Calculated properties

Task: estimate the DFT (LDA) result for Ga2InSbAs2 in Imm2.
Answer: wavenumber of the lowest-lying optical phonon at the Brillouin zone centre (negative if imaginary) 44.74 1/cm

Task: estimate the B1WC result for Ga3AlPSb3 in Cm (+2% biaxial strain in the (010) plane, other dimensions held).
Answer: computed Eg 0.59 eV

Task: estimate the PET-MAD-S 1.6 (machine-learned potential) result for ordered GaP0.5Sb0.5 in R3m (uniaxially strained by +2.4% along [0001]).
Answer: atomic volume 24.8 Å3/atom

Task: estimate the evGW0@r2SCAN result for IrNaS2 in P3m1.
Answer: computed smallest direct gap 2.087 eV

Q: What does TPSS give for Li2SiSSe2 in Imm2 (on the lattice of Li2GeSSe2)?
A: The computed Eg is 0.65 eV.

Task: estimate the TPSS result for MoCo in P4/mmm (+2% biaxial strain in the (001) plane, other dimensions held).
Answer: N(E) within ~0.2 eV of EF 0.711 states/eV per atom, mean magnitude of the group velocity on the Fermi surface 4.804 10⁵ m/s, E(ε) − E(0) 19.33 meV/atom and direction-averaged in-plane stress σip (positive for tension) 11.82 GPa

Task: estimate the DFT (PBEsol) result for Cu2AlGaI8 in C2.
Answer: low-frequency dielectric constant 6.2

Task: estimate the vdW-DF2 result for VTiCSi in Pmm2.
Answer: computed Eg 0.00 eV

Q: What does DFT (PBEsol) give for Ga5AuTe8 in P-42m (remark: doubtful: the gap is so narrow that the bands may be inverted)?
A: The me* is 0.06 mₑ.

Task: estimate the hybrid DFT (HSE06) result for 4H-Ge (initial symmetry P63/mmc) (remark: doubtful: it includes the strain energy of another functional's geometry).
Answer: energy difference ΔE relative to the diamond-type (A4) structure 6.58 meV/atom

Q: What does EAM (force field) give for A15 Ta3Au in Pm-3n (-1% biaxial strain in the (001) plane)?
A: The wavenumber of the lowest-lying optical phonon at the Brillouin zone centre (negative if imaginary) is 63.21 1/cm.

Q: What does mTASK give for Sc2Ge2Te7 in C2/m?
A: The N(E) within ~0.4 eV of EF is 0.313 states/eV per atom.